| Crystal | System | Method | Nearest-neighbor Pb-O distance (charge state 0) [angstrom] | Pb off-site displacement, q = 0 [angstrom] |
|---|---|---|---|---|
| zircon (ZrSiO4) | substitutional lead impurity at the zirconium site (PbZr) | r2SCAN meta-GGA | 2.16 | 0.00 |